Simulation summary

With r²SCAN+U, we obtain for NaMnF3 (Pnma) a shortest Mn–F distance of 2.11 Å and a shortest Na–F distance of 2.27 Å. With HSE06 + SOC, we obtain for n-type carriers in tantalum iridium antimonide Ta<sub>4</sub>Ir<sub>5</sub>Sb<sub>5</sub> (No. 82) a Seebeck coefficient S at T = 900 K and doping concentration 1e+18 cm⁻³ of -656 μV/K, a Seebeck coefficient S at T = 900 K and doping concentration 1e+19 cm⁻³ of -459 μV/K, a Seebeck coefficient S at T = 900 K and doping concentration 1e+20 cm⁻³ of -264 μV/K and a Seebeck coefficient S at T = 900 K and doping concentration 1e+21 cm⁻³ of -89 μV/K.